Computed values

Crystal; Symmetry; Case; Functional; Remark; Result
amorphous InGaZnO4; -; "O atom (of a hydroxyl; neighbours Zn at 2.02 Å (which has 5 O), Zn at 2.14 Å (4 O), In at 2.40 Å (6 O); H at 0.989 Å; 0.99 Å from the defect) at interstitial H (charge -1; as a hydroxyl; nearest metals Zn at 2.4 Å, Zn at 2.4 Å, Zn at 2.5 Å, In at 2.7 Å and Ga at 2.8 Å)"; r2SCAN; "such values missed their lab check; a learned potential made the glass; metals trap two of the electrons, and in HSE06 such forms are almost never as stable as charge +1; includes a lasting rearrangement of the glass"; "NQCC C_Q for ¹⁷O -4.21 MHz; asymmetry parameter η of the electric field gradient tensor 0.19"
CHC/δ-Ni2Si(100), Ni-terminated surface (lattice constants c > a > b); -; surface cell area 1.05 nm²; optB88-vdW//rev-vdW-DF2; not checked against measurements; "ΔE_f per adsorbate at 1.0 nm^-2 vs. CH4(g) and H2(g), mean 3.25 eV; ΔE_f per adsorbate at 1.9 nm^-2 vs. CH4(g) and H2(g), mean 3.24 eV; ΔE_f per adsorbate at 2.9 nm^-2 vs. CH4(g) and H2(g), mean 3.25 eV; ΔE_f per adsorbate at 3.8 nm^-2 vs. CH4(g) and H2(g), mean 3.26 eV; ΔE_f per adsorbate at 4.8 nm^-2 vs. CH4(g) and H2(g), mean 3.40 eV; ΔE_f per adsorbate at 5.7 nm^-2 vs. CH4(g) and H2(g), mean 3.50 eV"
surface reaction CpAl(N(CH3)2)2(ads) → CpAl(N(CH3)2)(ads) + N(CH3)2(ads) on Al/Ir-terminated IrAl(110); -; -; optB88-vdW//rev-vdW-DF2; this method puts whole depositions too far uphill; reaction energy relative to isolated adsorbed species, without coadsorbate interactions 0.09 eV
amorphous 2:1:1 indium-gallium-zinc oxide; -; "O atom (neighbours Ga at 1.84 Å (which has 4 O), Zn at 2.19 Å (4 O), In at 2.26 Å (5 O), In at 2.35 Å (5 O); 2.91 Å from the defect) at an O vacancy (charge 0; the missing O was bonded to 2 In, 1 Ga and 1 Zn; nearest metals Ga at 1.7 Å, In at 2.0 Å, In at 2.2 Å, Zn at 2.2 Å and Zn at 3.1 Å), 1 eV broadening applied, energy calibrant: measured ZnO peak"; LAK with a full core hole on r²SCAN geometries; "such values missed their lab check; a learned potential made the glass; it may ionize in a larger cell"; "photon energy at which the O K-edge absorption cross section first reaches 0.25 Mb 531.39 eV; normalized first moment of the O K-edge XAS spectrum over 528–548 eV 538.22 eV; 1st peak energy in O K-XANES (of 3 peaks) 532.4 eV; energy of the 2nd of 3 peaks in the O K-edge XANES 533.7 eV; E_peak (O K-edge absorption, peak 3 of 3) 539.3 eV"
sinoite (disilicon dinitride oxide); -; missing nitrogen atom complexed with a carbon dopant on a nitrogen site (v_N–C_N), charge +3, spin 1/2, about C1 symmetry, nucleus: O with 2 Si at 1.61 to 1.64 Å, 2.76 Å from the atom with the most spin; PBEsol on HSE06 geometries; -; "¹⁷O hyperfine coupling (A_xx + A_yy + A_zz)/3 -15.9 MHz; ¹⁷O axial hyperfine parameter b with A∥ = a + 2b -4.49 MHz; ¹⁷O quadrupole coupling constant -4.91 MHz; net unpaired spin inside the atomic Voronoi polyhedron 0.029 electrons"
Zn(C2H5)(hfac)/Ru(0001); -; hfac: hexafluoroacetylacetonate; rev-vdW-DF2; -; "shortest adsorbate-to-substrate Zn–Ru bond distance 2.71 angstrom; shortest adsorbate-to-substrate O–Ru bond distance 2.08 angstrom; shortest adsorbate-to-substrate C–Ru bond distance 2.18 angstrom; Zn–C bond distance in the adsorbate 1.98 angstrom; maximum C–C bond distance in the adsorbate 1.53 angstrom; longest intra-adsorbate Zn-O bond length 2.14 angstrom"
a-SiO2 with CH3 bonded to surface Si at 4.1 groups/nm²; -; "C atom (in a molecule with no bond to the surface; bonded to N and 2 C) of intact adsorbed aniline, surface coverage 0.69 nm⁻²"; PBEsol ΔSCF on r²SCAN+rVV10 geometries; "its lab check passed, but had no case like this; one small patch, and a learned potential made the glass"; C 1s core ionization energy (relative to the vacuum level of the surface with no adsorbate, calibrated using one experimental peak) 290.10 eV
Si; Fd-3m; interstitial F at the Frank partial of interstitial type, Burgers vector 1/3⟨111⟩, line along ⟨110⟩, fault plane (111), core structure: 5/7 ring, with every atom fourfold, one defect per 15.4 Å of line; r2SCAN; this method missed its lab check; "binding energy to the dislocation in charge state +1 (positive = attractive) 1.19 eV; binding energy to the dislocation in charge state -1 (positive = attractive) 1.22 eV"
the first intermediate in the aqueous cleavage of the Si-N bond of Si(NH2)2F-NHSiH3 (a cluster model of silicon nitride) by water (helped by HF); -; "3 further explicit waters, etchant at 1 mol/L, associative path; at this point: adduct"; B3LYP-D4/C-PCM; -; "length of the Si–N bond to the leaving group 1.721 angstrom; new Si–O bond length 1.862 angstrom; angle θ between the newly formed bond and the bond to the leaving group (LG) 90 deg"
monoclinic Nb6C5; C2/m; -; r²SCAN+rVV10//rev-vdW-DF2; not checked against measurements; "formation free energy at 200 °C including harmonic vibrational contributions -0.721 eV atom⁻¹; formation free energy at 300 °C including harmonic vibrational contributions -0.717 eV atom⁻¹; formation free energy at 400 °C including harmonic vibrational contributions -0.713 eV atom⁻¹"
an adatom of Cu on free-standing monolayer 2H-WS2; -; -; dielectric-dependent range-separated hybrid r²SCAN; such values missed their lab check; "(+1/0) donor level above the valence band 1.78 eV; donor ionization energy (+1/0) 1.15 eV; CTL (+1/0) w.r.t. vacuum -4.65 eV"
gas-phase negative ion formation via e⁻ + SbOF → SbO + F⁻; -; -; ωB97M-V//ωB97X-D3(BJ); not checked against measurements; thermochemical threshold at 0 K 1.32 eV
anatase TiO2 with 2 Al for Ti and 1 O vacancy in 8 formula units; -; lowest arrangement found, (001) film at -2% biaxial strain, space group P1; DD-PBE0 on r²SCAN+rVV10 geometries; "not checked against measurements; the anatase cell is partly reconstructed; functionals give different forms of the anatase cell"; computed bandgap 4.26 eV
t-phase (P42/nmc) Hf0.25Zr0.75O2 with an uncompensated O-vacancy concentration of 6.25% of O sites; -; stress-free, Zr24Hf8O60 SQS supercell, one configuration; HSE06 on r²SCAN+rVV10 geometries; the same calculation in r2SCAN+rVV10 missed its lab check; ΔE vs. Pca2_1 27.3 meV per formula unit
polar orthorhombic (Pca21) Hf0.5Zr0.5O2 with La on 18.8% of the cation sites and compensating vacancies on 4.69% of the O sites; -; stress-free, one quasi-random Hf13Zr13La6O61 cell; HSE06 on r²SCAN+rVV10 geometries; "not checked against measurements; the polar phase is strongly distorted"; computed bandgap (counting any defect levels) 5.19 eV
Mg/Ti co-substituted wurtzite GaN with cation-site fractions of 4.17% Mg and 4.17% Ti; -; zero pressure, one Ga44Mg2Ti2N48 SQS, single-domain state; r²SCAN+rVV10; -; "clamped-ion piezoelectric coefficient e33 -0.89 C m⁻²; e33 − e33^(0), with e33^(0) the clamped-ion term 1.74 C m⁻²; clamped-ion elastic stiffness constant c33 448 GPa"
free-standing (111) slab of monoclinic (P21/c) Hf0.5Zr0.5O2 with 2 cation layers; -; layered order with Hf and Zr each on every other plane, no surface passivation; r²SCAN+rVV10; not checked against measurements; "surface stress f along the 7.29 Å cell axis (f > 0 for tension) 4.51 N/m; diagonal component of the surface stress tensor perpendicular to the 7.29 Å lattice vector (tension taken as positive) 2.68 N/m; magnitude of the surface shear stress along the 7.29 Å cell edge 1.19 N/m"
bare TiN(100); -; "tricarbonyl(trimethylenemethane)ruthenium adsorbed on a full inhibitor layer of ethanol (bound by EtOH → C2H5O* + ½ H2; 6.7 per nm²), 1.78 nm² cell"; r²SCAN+rVV10; "not checked against measurements; its electronic state is in doubt"; non-dissociative adsorption energy (negative if bound) -0.41 eV
IrF2(OH) → IrF2 + OH (gas phase); -; -; PBE0-D3(BJ)//ωB97X-D3(BJ); not checked against measurements; bond cleavage energy at 0 K 2.59 eV
single Cl-for-O substitution in an amorphous oxide with cation composition In:Ga:Zn = 2:1:2; -; E_F = E_C, with ½Cl2 and ½O2 as reference states; HSE06; "a learned potential made the glass; not checked against measurements"; root-mean-square deviation of the formation energy from its site average, charge +1 0.41 eV
bare tungsten(110); -; "tris(dimethylamino)silane adsorbed on a full inhibitor layer of aniline (bound by aniline → C6H6N* + ½ H2; 2.0 per nm²), 1.48 nm² supercell"; rev-vdW-DF2//r²SCAN+rVV10; "not checked against measurements; its electronic state is in doubt"; non-dissociative adsorption energy (negative if bound) -0.85 eV
reactant complex of the gas-phase abstraction MoH2Cp2 + CH3 → MoHCp2 + CH4; -; calculated as a doublet; r²SCAN-D4//ωB97X-D3(BJ); not checked against measurements; enthalpy at 298 K with respect to the infinitely separated reactants -4.0 kJ mol⁻¹
B-tantalum pentoxide; -; gold interstitial (Au_i); r²SCAN with HSE06 band edges; a lower state may be missing; "ZPL position for electron capture by a center of charge +3 2.74 eV; E_rel (e⁻ capture at q = +3) 1.27 eV; average phonon energy ⟨ħω⟩ for electron trapping at a defect of charge +3 63 meV; lower bound on the Huang–Rhys factor S for electron capture in charge state +3 20.2; classical barrier for electron capture by multiphonon emission at a center of charge +3 0.43 eV; spectral width of the emission at T = 300 K (e⁻ capture, initial q = +3) 0.73 eV"
YCI; C2/m; r2SCAN structure, axes b < a < c; LAK + Boltzmann transport with a constant mean free path; "the same calculation in r2SCAN missed its lab check; without dispersion, so weakly bound layers or chains may lie too far apart; so anisotropic that a polycrystal's value can lie far from the mean; numerically unsure, as it hardly conducts in one direction"; Hall carrier density at 295 K from the absolute value of the average Hall coefficient 0.324 ×10²² cm⁻³